DFT results

| formula | case | method | remark | result |
|---|---|---|---|---|
| RuO(OH) + H → RuO + H2O reaction with all species adsorbed on Ru(10-15) | - | rev-vdW-DF2 | this method puts whole depositions too far uphill | reaction energy E_rxn, non-interacting separate adsorbates 0.37 eV |
| Sb_Si defect 2.5 Å beneath the Ni/Si-terminated (111) surface of NiSi | lattice parameters b < a < c | rev-vdW-DF2 | this method missed its lab check on pure metals | substitution energy of Sb for Si (Sb referenced to gas-phase SbH3 minus 3/2 H2, Si to solid Si) -0.12 eV; energy of segregation from the corresponding site 4.9 Å deep to this site (negative if favorable) -0.10 eV |